Simulation summary

formula & space group & case & method & remark & substitutional energy [eV] \\
\hline
galena (lead(II) sulfide) & Fm$\bar{3}$m, cubic & niobium-on-lead substitution, 1 out of 16 & DFT-PBEsol & doubtful & 1.20 \\
Ge$_5$Si & P31m, trigonal & indium-on-silicon substitution, 1 out of 6 & DFT (LDA) & doubtful: it includes the strain energy of another functional's geometry & 0.55 \\
Bi$_2$PtSe & R$\bar{3}$m, rhombohedral & chlorine-on-selenium substitution, 1 out of 7 & PET-OMat-S (machine-learned potential) & - & -1.06 \\
Zn$_8$PtCa$_3$ & R$\bar{3}$m, rhombohedral & silver-on-zinc substitution (6-fold site), 1 out of 32 & DFT-PBEsol & - & 0.02 \\
In2GaAlAs4 & R3m & Si substituting for Al, 1 in 4 & DFT-PBEsol & doubtful & 1.40 \\
C15 Co$_2$Nb & - & titanium-on-cobalt substitution, 1 out of 16 & DFT-PBEsol & - & -0.24 \\
ScAg5 & P4/mmm & Au substituting for Ag (next to 10 Ag), 1 in 20 & MACE-MPA-0 (machine-learned potential) & - & -0.17 \\
Al$_8$P$_7$As & Amm2, orthorhombic & mercury-on-aluminum substitution (site 6 of 6), 1 out of 16 & DFT (LDA) & doubtful: it includes the strain energy of another functional's geometry & 2.29 \\
BaCaO2 & Pnma & Rb_Ba defect, 1 out of 8 & DFT-r2SCAN & - & 4.10 \\
Mg2Cd2S3Te & P3m1 & P substituting for Te, 1 in 4 & DFT-HSE06 & - & 1.36 \\
Ag$_3$Pt & Pm$\bar{3}$m, cubic & zinc-on-silver substitution, 1 out of 24 & DFT-HSE06 & - & -0.94 \\
AgPdF$_4$ & C2/c, monoclinic & sulfur-on-fluorine substitution (2-fold site), 1 out of 16 & DFT-r2SCAN & - & 1.17 \\
Ba2ZnReO6 & Fm-3m & La substituting for Ba, 1 in 8 & DFT-r2SCAN & doubtful & -1.04 \\
VTiZrN$_3$ & P3m1, trigonal & sulfur-on-nitrogen substitution (next to 3 Ti and 3 V), 1 out of 12 & PET-OMAD-S (machine-learned potential) & - & 1.59 \\
Al$_7$La$_6$ & R$\bar{3}$m, rhombohedral & yttrium-on-lanthanum substitution (16-fold site), 1 out of 12 & DFT-PBEsol & - & 0.10 \\
Sn$_3$Ag$_7$Pd$_5$Sb & Pm, monoclinic & lead-on-silver substitution (site 6 of 7), 1 out of 14 & DFT-PBEsol & - & 0.75 \\
TlNaO$_2$ & P6$_3$/mmc, hexagonal & mercury-on-sodium substitution, 1 out of 8 & r2SCAN+rVV10+SOC & - & 2.86 \\
Zr$_2$Si (dizirconium silicide) & I4/mcm, tetragonal & tin-on-silicon substitution, 1 out of 8 & DFT (LDA) & doubtful: it includes the strain energy of another functional's geometry & 1.29 \\
MoSi2-type AlAu$_2$ & - & silver-on-aluminum substitution, 1 out of 9 & DFT (LDA) & doubtful: it includes the strain energy of another functional's geometry & 1.31 \\
roquesite (copper indium sulfide) & - & rhodium-on-copper substitution, 1 out of 8 & r2SCAN+D3(BJ) & doubtful: the run may have ended in a false, metastable or unconverged electronic or spin state & 1.71 \\
Ga$_7$As$_4$Sb$_3$ & P1, triclinic & tin-on-antimony substitution (site 1 of 3), 1 out of 6 & PET-MAD-S 1.6 (machine-learned potential) & - & 0.92 \\
Hf3NbMo2N6 & R3 & Zr substituting for Hf (site 3 of 3), 1 in 12 & PET-MAD-S 1.6 (machine-learned potential) & - & 0.08 \\
Al$_9$Cu$_4$Ni$_2$ & P$\bar{3}$m1, trigonal & silver-on-nickel substitution, 1 out of 6 & DFT-PBEsol & - & 2.01 \\
AgPt$_{12}$Mg$_3$ & P4/mmm, tetragonal & zinc-on-magnesium substitution (site 1 of 2), 1 out of 6 & SevenNet-l3i5 (machine-learned potential) & - & 1.01 \\
Ni$_2$ZrSi$_2$ & I4/mmm, tetragonal & palladium-on-zirconium substitution, 1 out of 5 & DFT-PBEsol & - & 3.08 \\
tetragonal molybdenum digermanide & - & lanthanum-on-molybdenum substitution, 1 out of 9 & DFT-r2SCAN & - & 2.44 \\
GaCuTa$_4$ & P4/mcc, tetragonal & titanium-on-tantalum substitution, 1 out of 16 & DFT-PBEsol & - & -0.16 \\
Co$_8$Nb$_2$TaTi & P3m1, trigonal & iron-on-cobalt substitution (site 4 of 4), 1 out of 24 & r2SCAN+rVV10 & doubtful: it includes the strain energy of another functional's geometry & 0.01 \\
AlNb$_2$C MAX phase & P6$_3$/mmc, hexagonal & antimony-on-aluminum substitution, 1 out of 8 & DFT-r2SCAN & doubtful & 0.67 \\
SbTe & P$\bar{3}$m1, trigonal & lithium-on-antimony substitution (site 2 of 3), 1 out of 24 & r2SCAN+D3(BJ) & - & -1.54 \\
ADP (H$_6$PNO$_4$) & I$\bar{4}$2d, tetragonal & germanium-on-phosphorus substitution, 1 out of 4 & DFT-PBEsol & doubtful: it relaxed to a cell whose proportions differ from the given one's by over 8% & 4.87 \\
AgGaSeTe & I212121 & As substituting for Te, 1 in 8 & DFT-HSE06 & doubtful: it includes the strain energy of another functional's geometry & 1.44 \\